First-principles data

Al3 As2 Sb1 (P3m1); r2SCAN meta-GGA; VRH shear modulus G 39.77 GPa; modulus of elasticity (Hill average) 99.32 GPa; second-order elastic constant C11 124.1 GPa; second-order elastic constant C12 37.56 GPa; second-order elastic constant C13 32.62 GPa
cubic zirconium mononitride; optB88-vdW (remark: without LO-TO splitting); top zone-centre optical mode 474 cm⁻¹
Si7Ge3Sn4 (R3m), +3% biaxial strain in the (10-10) plane, other dimensions held; DFT (PBEsol); density of states within about 0.4 eV of the Fermi energy 0.145 states/eV per atom; elastic strain energy 20.03 meV per atom; mean in-plane stress (negative in compression) 4.092 GPa
WMo2Si6 (C222), -0.75% biaxial strain in the (010) plane; HSEsol; theoretical minimum direct energy gap 1.088 eV
Al1 Cr4 S8 (F-43m), with the lattice vectors of Mo4AlS8; BLYP; density of states within about 0.4 eV of the Fermi energy 0.532 states/eV per atom; spin polarization near the Fermi level 21.49 %; largest local spin magnetic moment μ_spin 2.301 Bohr magnetons
Ge1 Pd1 Pt1 Si1 (Pm); PET-OMat-S (machine-learned potential); VRH shear modulus G 50.00 GPa; modulus of elasticity (Hill average) 134.4 GPa
Bi1 Ge2 Sb1 Te5 (R3m), biaxial ε∥ = -0.5%, (0001) plane; DFT-LDA (remark: doubtful: the gap is so narrow that the bands may be crossed or inverted); theoretical minimum direct energy gap 0.260 eV
ordered ZnSn0.25Ge0.25Si0.5N2 (P1); DFT (PBE); a-axis length 5.232 Å; cell length b 5.481 Å; unit cell dimension c 6.500 Å; density 5.534 g/cm^3; mean distance to the closest neighbouring atom 1.869 Å; smallest first-neighbour distance of tin 2.035 Å